crystal	space group	case	method	remark	result
MgZnO2	C222	neutral O vacancy (site 1 of 2), 24-atom cell, from the pure elements	LAK	doubtful: it includes the strain energy of another functional's geometry	formation energy 5.40 eV
tetragonal FeGaAl intermetallic	#107	(110) slab, 10.7 Å film	rSCAN	doubtful: it includes the strain energy of another functional's geometry	specific surface energy 1.24 J/m²
trigonal Hf$_{2}$Ni$_{4}$ZnIn intermetallic	#164	(10$\bar{1}$0) slab, 10.8 Å film	HSE06	-	calculated VBM–CBM gap 0.00 eV
tetragonal Ti$_{2}$InAl intermetallic	#123	-	PBEsol+DMFT	-	max. long-lived d moment (PM state) 0.322 μ_B; largest unscreened (instantaneous) d-shell local moment 1.669 μ_B; quasiparticle mass enhancement factor m*/m$_{b}$ 1.339
vanadium selenide (VSe$_{5}$)	-	two-dimensional (2D) nanosheet	HISS	doubtful: this k-mesh is coarse for a metal	WF 4.52 eV
tantalum selenide (Ta$_{2}$Se)	-	neutral Ta vacancy (13-fold site) in a sheet, 54-atom cell, Se-rich	r2SCAN	-	formation energy -0.35 eV
monoclinic strontium silver bismuth selenide (SrAgBiSe$_{3}$)	#11	(010) slab, 6.3 Å film	r2SCAN	-	specific surface energy 0.61 J/m²
trigonal Sr$_{3}$Al$_{3}$Ge$_{2}$NbO$_{14}$	#150	-	DD-PBE0	-	calculated VBM–CBM gap 6.70 eV
triclinic sodium orthotitanate	#2	neutral O vacancy (site 2 of 4), 36-atom cell	r2SCAN	-	calculated largest E$_{g}$ near the Fermi energy 2.444 eV; calculated energy of the lowest unoccupied state relative to the highest occupied state 1.669 eV
monoclinic Co$_{5}$NiAl$_{6}$ intermetallic	#10	In atom occupying an Al lattice site (site 3 of 3), 1 in 18	HSE12s	-	electronic density of states near the Fermi level (within about 0.4 eV) 0.253 states/eV per atom
orthorhombic indium gold antimonide (InAu$_{2}$Sb)	#59	-	r2SCAN+rVV10	-	calculated VBM–CBM gap 0.00 eV
rhombohedral francium niobium fluoride (FrNbF$_{6}$)	#148	(11$\bar{2}$0) slab, 12.2 Å film	HSEsol	-	electron affinity 3.67 eV
BiSb5Te8	Immm	-	AM05	doubtful: it includes the strain energy of another functional's geometry	enthalpy of formation -0.09 eV atom⁻¹
hexagonal calcium bismuth oxide (Ca$_{5}$Bi$_{3}$O$_{12}$)	#189	neutral O vacancy (3-fold site), 40-atom cell	HSE06	-	electronic density of states near the Fermi level (within about 0.4 eV) 0.071 states/eV per atom
wurtzite-stannite MgCu$_{2}$SiS$_{4}$	-	Ti atom occupying a Cu lattice site, 1 in 8	optB88-vdW	doubtful: it includes the strain energy of another functional's geometry	energy of substitution 0.85 eV
cubic yttrium silver palladium oxide (YAgPd$_{6}$O$_{8}$)	#200	neutral O vacancy, 32-atom cell, from the pure elements	optB88-vdW	doubtful: it includes the strain energy of another functional's geometry	formation energy 2.84 eV